Simulation summary

With optB86b-vdW on r²SCAN geometries, we obtain for Ru diffusion via vacancies in CNb in Fm-3m, cubic (on C's site, paired with a vacancy of C) (remark: not checked against measurements; activation energies built on it missed their lab check) a barrier to long-range 3D migration of 2.43 eV and a highest saddle-point energy for solute jumps, relative to the most stable solute–vacancy pair of 1.27 eV.
With transition-state theory on rev-vdW-DF2//r²SCAN+rVV10, we obtain for the etch step *Ga + *OH + HF(g) + H2O(g) → *Ga-F + H2O(g) + H2O(g) (HF turning OH into H2O, with H2O as the proton's relay) on GaN(0001) with a mixed termination of 75% Ga–OH and 25% Ga–H2O (1.05 nm² cell) (remark: not checked against measurements; a barrierless path may exist; a lower path may exist; other bonds change too; the polar slab has an unscreened field; the products lie above the transition state; the surface is metastable, as it has a lower form) a log10 of the surface reaction rate constant in s⁻¹ at 25 °C, from the adsorbed state of 5.9, a log10 of the surface reaction rate constant in s⁻¹ at 250 °C, from the adsorbed state of 9.0 and a log10 of the surface reaction rate constant in s⁻¹ at 600 °C, from the adsorbed state of 10.6.
With r2SCAN meta-GGA, we obtain for a Zn atom (neighbours O at 1.98, 2.06, 2.09 and 2.19 Å; H at 1.81 Å; nearest metal In at 3.15 Å; 1.81 Å from the defect) at interstitial H (charge -1; as H on metal; nearest metals Zn at 1.8 Å, In at 1.9 Å, Ga at 2.9 Å, Zn at 3.1 Å and In at 3.1 Å) in amorphous indium gallium zinc oxide with an atomic ratio of In:Ga:Zn = 3:2:1 (remark: such values missed their lab check; a learned potential made the glass; usually not the lowest form at this charge; the sign means little, as η is near 1) a ⁶⁷Zn C_Q of -6.0 MHz and a quadrupolar asymmetry of 0.93.
With DFT (PBEsol), we obtain for Be-doped rock-salt MgO (1 Be replacing Mg in 16 formula units) ((001) film at -1% biaxial strain, space group Cm, pseudocubic axes a ≤ b, single domain at 0 K and fixed strain) (remark: not checked against measurements; r2SCAN+rVV10 misses the rise in permittivity seen in real (Be,Mg)O films) a ΔD/(ε0 ΔE) normal to the film between E = ±1 MV/cm of 11.5, an induced out-of-plane polarisation at a field of 1 MV/cm, in the stiffer sense of 0.93 μC cm⁻² and an electrostatic energy density stored at 1 MV/cm in the dielectrically stiffer direction along the film normal of 0.46 J/cm³.
Calculations on gaseous BH(NMe2)2 (name: bis(dimethylamino)borane) with PBE0-D3(BJ)//ωB97X-D3(BJ) yield an ionization energy without geometry relaxation of 7.57 eV.
Calculations on Mg-doped wurtzite ZnO with Mg on 33.3% of cation sites ((0001) film at +3% biaxial strain, one quasi-random Zn32Mg16O48 cell) with r²SCAN+rVV10 yield an effective CN of Zn of 4.0, an average length of bonds to Zn of 1.990 Å, an effective CN of Mg of 4.0, an average length of bonds to Mg of 1.983 Å, an effective CN of O of 4.0 and an average length of bonds to O of 1.988 Å.
Calculations on one magnesium atom incorporated on the niobium sublattice of NbSi2 at 4.1 Å below the silicon-terminated (10-12) face with r²SCAN+rVV10 on rescaled rev-vdW-DF2 geometries (remark: the same calculation in rev-vdW-DF2 missed its lab check on pure metals) yield a formation energy of substitutional Mg on the Nb site (referenced to the elemental solids) of 3.11 eV.
With PBEsol + Landauer transport, we obtain for the Σ3 (33-1)/(1 1 13)[1-10] asymmetric tilt grain boundary in fcc Ir (remark: the same calculation in r2SCAN missed its lab check) an area-specific resistance of 0.396 fΩ m², a mean electron reflection probability for incidence from the (33-1) grain of 43.9 %, a mean electron reflection probability for incidence from the (1 1 13) grain of 45.0 % and a Landauer conductance per unit cross-sectional area of 1.122 ×10¹⁵ S/m².
Calculations on a Rh_{Zr} center in monoclinic O2Zr (net spin 3 μB at charge +2 and 2 μB at charge +1) with HISS (remark: the same atoms are lower as another defect; the carrier changes its orbital on the way; the host also self-traps holes; such barriers missed their lab check, and real ones can be far lower) yield a classical hole capture barrier at charge +1 from the configuration coordinate diagram of 0.03 eV and a hole capture barrier from Marcus theory (initial charge state +1) of 0.02 eV.
With r2SCAN meta-GGA, we obtain for W at the Σ5 (210)[001] symmetric tilt grain boundary in fcc Rh (substituting on the most compressed Rh site, one solute atom per 0.81 nm²) (remark: this method missed its lab check) an energy change on moving the solute from a substitutional site in bulk Rh to the segregation site of -0.07 eV.
With r²SCAN+rVV10 on rev-vdW-DF2 geometries, we obtain for an ordered monolayer of the thiol C18H38S (R-SH → RS* + ½ H2, R = octadecyl) on clean Cu(111) (4.55 molecules per nm², 1 per cell) (remark: this kind of calculation missed its lab check; without the metal adatoms that real thiolates bind; such changes were mostly too negative) a work function difference (coated minus uncoated) of -1.12 eV.
With r²SCAN + T-matrix, we obtain for a Si_{Al} center in zinc-blende AlP in F-43m, cubic (charge +1) (remark: not checked against measurements; the defect's scattering is probably a little low; a weak resonance can come from the cell's size) a ν_res for phonon scattering of 6.4 THz.
With r²SCAN+rVV10, we obtain for a slab model of the monoclinic HfO2 (-111) surface (P21/c, free-standing, 6 cation layers) (bare, doped with 2 Lu for Hf and 1 O vacancy per 44 Å² cell, dopants in the outermost cation layer) (remark: this method missed its lab check) a segregation energy from the film's middle (negative if favorable) of -0.997 eV per Lu.
With r2SCAN meta-GGA, we obtain for an Al_{Hf} center in m-HfO2 (charge -1, atom: O with 1 Al at 2.07 Å and 3 Hf at 2.13 to 2.27 Å, 2.1 Å from the defect) a net Bader charge on O in the ground state of -1.43 e and a Δq_Bader(O) relative to the pristine bulk of -0.08 e.
With DFT (PBEsol), we obtain for Ce-substituted Pca2₁ Hf0.5Zr0.5O2, 6.25% of cation sites (clamped to the polar phase's (111) plane at +2% biaxial strain, in its own lowest orientation, one quasi-random Hf15Zr15Ce2O64 cell) (remark: not checked against measurements) a pseudocubic lattice parameter, shortest axis of 5.107 Å, an intermediate pseudo-cubic cell parameter of 5.118 Å and a longest cell edge in the pseudocubic setting of 5.304 Å.
Calculations on a Zn atom (neighbours O at 1.90, 1.93 and 1.96 Å; H at 1.73 Å; nearest metal In at 3.04 Å; 1.73 Å from the defect) at interstitial H (charge -1; as H on metal; nearest metals Zn at 1.7 Å, In at 1.8 Å, In at 2.8 Å, Ga at 3.3 Å and Zn at 3.5 Å) in melt-quenched amorphous InGaZnO4 (quench rate 3 K/ps) with LAK ΔSCF on r²SCAN geometries (remark: not checked against measurements; a learned potential made the glass; usually not the lowest form at this charge; without the cell's charged background, about 0.2 eV higher per unit of positive charge) yield a XPS chemical shift ΔEb of the Zn 2p level relative to its mean in the defect-free film of -0.15 eV.